First-principles data

formula & space group & system & functional & remark & result & measured \\
\hline
Al2LaO6Y & I-42m, #121 & - & DFT (PBEsol) & - & m_e* 0.64 m_0 & - \\
S2SnZn & P4mm, #99 & at 2 GPa & DFT (PBE) & - & calculated band gap 0.00 eV & - \\
HfS2 & P63mc, #186 & - & PBE+D3(BJ) & - & cell volume per atom 21.9 Å^3/atom & - \\
Al2B3P5 & C2, #5 & - & DFT (PBE) & - & density ρ 2.679 g cm⁻³; mean nearest-neighbour distance 2.069 Å; cell length a 10.81 Å; lattice parameter b 4.957 Å; cell length c 7.686 Å; cell angle beta (conventional cell) 133.4 deg & - \\
hcp Ti & - & - & revPBE & without LO-TO splitting & top zone-centre optical mode 176 cm-1 & - \\
rutile GeO2 & - & +2% biaxial strain in the (100) plane & HSE06@PBE & - & calculated E_g (direct) 2.564 eV & unstrained GeO2 (rutile, P42/mnm): band gap 4.68 eV \\
O6TiZr2 & P-3m1, #164 & - & DFT (PBE) & - & density ρ 5.676 g cm⁻³; mean nearest-neighbour distance 2.129 Å; cell length a 3.579 Å; cell length c 8.605 Å; avg. NN distance at the Ti site (8 neighbors) 2.125 Å & - \\
FHPb & F-43m, #216 & - & DFT (PBEsol) & - & density ρ 7.747 g cm⁻³; mean nearest-neighbour distance 2.510 Å; cell length a 5.797 Å; avg. NN distance at the Pb site (8 neighbors) 2.510 Å & - \\
MoCoNi2 & F-43m & - & DFT (r2SCAN) & - & near-Fermi-level density of states (DOS, window half-width ≈ 0.2 eV) 0.837 states/eV per atom; Fermi-surface average of v_F 2.512 10⁵ m/s; near-E_F spin polarization 7.33 %; maximum spin magnetic moment on a single atom 1.641 μB & - \\
SiGe & P63/mmc & - & DFT (PBEsol) & - & Fermi-surface average of v_F 11.66 10⁵ m/s & - \\
InN3ScY & Imm2, #44 & - & r2SCAN0 & - & calculated E_g (direct) 3.760 eV & - \\
B1 PbS & - & +3% uniaxial strain along [110] & PET-OMAD-S (machine-learned potential) & - & total energy per atom referenced to zero strain 3.129 meV atom⁻¹; uniaxial normal stress (compression negative) 1.328 GPa & - \\
BiGd8Sb5 & I-4, #82 & - & PBE+U & - & maximum spin magnetic moment on a single atom 7.120 μB & - \\
CCo3Zn & Pm-3m, #221 & no spin & DFT (PBE) & doubtful: it includes the strain energy of another functional's geometry & energy relative to the ferromagnetically initialized state 14.79 meV per Co atom & - \\
HfS4Zr & - & two-dimensional crystal & PBE0@PBE & - & ionization energy 7.33 eV & - \\
Cu2PbSe4Si & I-4, #82 & - & PET-OMat-S+D3(BJ) (machine-learned potential) & - & minimum optical phonon frequency ω_min at the Γ point (imaginary modes negative) 22.55 cm-1 & - \\